First-principles data

interstitial H in amorphous InGaZnO4 of low density (5.53 g/cm³), mean over sites by HISS (remark: a learned potential made the glass; not checked against measurements) => minimum single-hop proton migration barrier to another O, q = +1 0.74 eV
molecular H2 trapped interstitially in an amorphous In/Ga/Zn oxide, In:Ga:Zn = 3:2:1, average over sites adjacent to voids by r2SCAN (remark: a learned potential made the glass; not checked against measurements) => lowest elementary-step barrier from H2 to a metal-bound hydrogen atom and a hydroxyl group in the 0 charge state 0.56 eV, smallest site-to-site hopping barrier of H2 (one hop, charge 0) 1.10 eV
an O vacancy holding one H in amorphous In-Ga-Zn oxide (In:Ga:Zn = 4:2:3), mean over 3 sites with 1 In + 1 Ga + 1 Zn around the site by HSE06 (remark: a learned potential made the glass; not checked against measurements; in r2SCAN it would probably ionise first at some sites) => lowest Eb, metal-bound H → OH, single hop, charge +1 1.08 eV
O-vacancy defect in a-In-Ga-Zn-O of metal composition In:Ga:Zn = 1:3:2 (atomic), averaged over 4 sites with 2 Ga and 1 Zn around the O site by HSE06 (remark: a learned potential made the glass; not checked against measurements) => lowest single-hop migration barrier of the vacancy in charge state +2 0.48 eV
interstitial hydrogen in amorphous indium gallium zinc oxide (In:Ga:Zn = 1:4:1), averaged over sites by r2SCAN (remark: a learned potential made the glass; not checked against measurements) => minimum single-hop proton migration barrier to another O, q = +1 0.67 eV
oxygen vacancy in amorphous mixed In–Zn oxide, metal ratio In:Zn = 1:2, averaged over sites by DD-PBE0 (remark: a learned potential made the glass; not checked against measurements) => lowest single-hop migration barrier of the vacancy in charge state +2 0.48 eV
interstitial hydrogen in amorphous indium gallium zinc oxide (In:Ga:Zn = 5:1:3), averaged over sites by HSE06 (remark: a learned potential made the glass; not checked against measurements; only 4 of 24 sites gave a value; in r2SCAN it would probably ionise first at some sites; a larger cell would probably lower r2SCAN's barrier at most sites) => lowest Eb, metal-bound H → OH, single hop, charge -1 0.97 eV
hydrogen interstitial defect in a-In-Ga-O, In/Ga = 3/1, arithmetic mean of 3 sites, each with 1 In and 1 Ga adjacent to the hydroxyl group's O atom by HSE06 (remark: a learned potential made the glass; not checked against measurements) => minimum single-hop proton migration barrier to another O, q = +1 0.68 eV
interstitial H2 molecule in a-GaZnO with Ga:Zn = 2:1, average over sites adjacent to voids by r2SCAN (remark: a learned potential made the glass; not checked against measurements) => smallest site-to-site hopping barrier of H2 (one hop, charge 0) 0.79 eV, lowest elementary-step barrier from H2 to a metal-bound hydrogen atom and a hydroxyl group in the 0 charge state 0.75 eV
single H trapped at an O vacancy in amorphous Ga–Zn–O with an Ga:Zn cation ratio of 5:1, average of 5 sites, each surrounded by 2 Ga + 1 Zn by HSE06 (remark: a learned potential made the glass; not checked against measurements) => lowest Eb, metal-bound H → OH, single hop, charge +1 1.43 eV
interstitial hydrogen in amorphous indium gallium zinc oxide (In:Ga:Zn = 1:1:2), averaged over sites by DD-PBE0 (remark: a learned potential made the glass; not checked against measurements; only 11 of 32 sites gave a value; in r2SCAN it would probably ionise first at some sites; a larger cell would probably lower r2SCAN's barrier at most sites) => lowest Eb, metal-bound H → OH, single hop, charge -1 1.32 eV
molecular H2 trapped interstitially in an amorphous In/Ga/Zn oxide, In:Ga:Zn = 1:3:6, average over sites adjacent to voids by HISS (remark: a learned potential made the glass; not checked against measurements) => lowest elementary-step barrier from H2 to a metal-bound hydrogen atom and a hydroxyl group in the 0 charge state 0.58 eV, smallest site-to-site hopping barrier of H2 (one hop, charge 0) 0.99 eV